First-principles data

## Ru(0001), with a quarter layer of O in hcp hollows (2×2), reacted HCl (split into Cl (on Ru) and H (on Ru)), coverage 0.99 per nm²
r2SCAN on r2SCAN+rVV10 geometries results
remark: other products may be lower
work function with the adsorbate: 5.23 eV

## pristine Ir(111), adsorbed product of the step MoO2Cl2 → MoO2Cl* + Cl*, adsorbed at an areal density of 0.98/nm²
r2SCAN on r2SCAN+rVV10 geometries results
remark: the product may have lower forms
work function with the adsorbate: 5.46 eV

## pristine Rh(111), intact adsorbed SiMe4, adsorbed at an areal density of 1.01/nm²
r2SCAN on r2SCAN+rVV10 geometries results
work function with the adsorbate: 4.44 eV

## CoSi2(111) (bare, Si-Co-Si termination), reacted Br2 (split into 2 × Br (on Co and Si)), adsorbed at an areal density of 0.91/nm²
r2SCAN on r2SCAN+rVV10 geometries results
remark: other products may be lower
work function with the adsorbate: 5.05 eV

## bare (110) face of NiAl, intact adsorbed Si(OEt)4, adsorbed at an areal density of 1.08/nm²
r2SCAN on r2SCAN+rVV10 geometries results
remark: partly dissociated, with a bond stretched by over 18%
work function with the adsorbate: 3.40 eV

## pristine Co(0001), reacted PhSH (split into C6H5S (on Co) and H (on Co)), adsorbed at an areal density of 1.19/nm²
r2SCAN on r2SCAN+rVV10 geometries results
remark: other products may be lower
work function with the adsorbate: 3.92 eV

## pristine Cu(111), reacted SiCl2 (split into ClSi (on Cu) and Cl (on Cu)), adsorbed at an areal density of 1.14/nm²
r2SCAN on r2SCAN+rVV10 geometries results
remark: other products may be lower
work function with the adsorbate: 4.99 eV

## bare RuAl(110), reacted SiH3Cl (split into SiH (on Ru), 2 × H (on Ru) and Cl (on Al and Ru)), coverage 1.00 per nm²
r2SCAN on r2SCAN+rVV10 geometries results
remark: other products may be lower
work function with the adsorbate: 4.74 eV

## pristine W(110), reacted SF6 (split into FS (on W) and 5 × F (on W)), adsorbed at an areal density of 0.88/nm²
r2SCAN on r2SCAN+rVV10 geometries results
remark: other products may be lower
work function with the adsorbate: 5.67 eV

## pristine Mo(110), intact adsorbed SiMe3(NEt2), adsorbed at an areal density of 0.89/nm²
r2SCAN on r2SCAN+rVV10 geometries results
work function with the adsorbate: 3.22 eV

## NiSi(010) (clean surface, Pnma indexing, b = shortest axis), reacted O3 (split into O (on Si) and 2 × O (on Ni and Si)), adsorbed at an areal density of 0.89/nm²
r2SCAN on r2SCAN+rVV10 geometries results
remark: the thin slab distorts; the surface is metastable, as it has a lower form; other products may be lower
work function with the adsorbate: 5.07 eV

## bare (100) face of TiN, intact adsorbed BuSH, adsorbed at an areal density of 0.86/nm²
r2SCAN on r2SCAN+rVV10 geometries results
work function with the adsorbate: 2.25 eV